Calculated properties

hafnium tantalum selenide (HfTaSe4) (#10) by LDA -> density of states within about 0.2 eV of the Fermi level 0.366 states/eV per atom